{"compound": "Rb2PdCr2Te4", "space_group": "Fmmm", "method": "HSEsol", "E_f [eV atom⁻¹]": -0.76}
{"compound": "Fe5CoGaGe", "space_group": "Pmm2", "method": "DFT-r2SCAN", "E_f [eV atom⁻¹]": -0.08}
{"compound": "Y6O6Te2ClF", "space_group": "R3m", "method": "r²SCAN+rVV10", "E_f [eV atom⁻¹]": -3.44}
{"compound": "IrV2O7", "space_group": "C2", "method": "r²SCAN+rVV10", "E_f [eV atom⁻¹]": -1.82}
{"compound": "Cu8Bi", "space_group": "P2_1/c", "method": "DFT-r2SCAN", "E_f [eV atom⁻¹]": 0.02}
{"compound": "MgZrTe3", "space_group": "P2_1/m", "method": "r²SCAN+rVV10", "E_f [eV atom⁻¹]": -1.02}
{"compound": "LiThHfN3", "space_group": "Pnma", "system": "NM calculation", "method": "DFT-r2SCAN", "E_f [eV atom⁻¹]": -1.60}
{"compound": "Co2MnO5(OH)", "space_group": "Cm", "method": "r²SCAN+rVV10", "E_f [eV atom⁻¹]": -1.47}
{"compound": "CuCoInO4", "space_group": "P2/m", "method": "r²SCAN+U", "E_f [eV atom⁻¹]": -1.29}
{"compound": "Ag4Mn3V5S16", "space_group": "P1", "method": "r²SCAN+rVV10", "E_f [eV atom⁻¹]": -0.85}
{"compound": "Ta4W", "space_group": "I4/m", "method": "DFT-r2SCAN", "E_f [eV atom⁻¹]": -0.05}
{"compound": "AgSbTe3", "space_group": "C2/m", "method": "r²SCAN+rVV10", "E_f [eV atom⁻¹]": -0.03}
{"compound": "Bi2PdHfO6", "space_group": "P21/c", "method": "r²SCAN+rVV10", "E_f [eV atom⁻¹]": -1.94}
{"compound": "Lu3CuO6", "space_group": "P-1", "method": "r²SCAN+U", "E_f [eV atom⁻¹]": -3.10}
{"compound": "Y4CoPd11", "space_group": "I4/mmm", "method": "DFT-r2SCAN", "E_f [eV atom⁻¹]": -0.80}
{"compound": "MnFe3Sc4O12", "space_group": "P31m", "method": "r²SCAN+U", "E_f [eV atom⁻¹]": -2.85}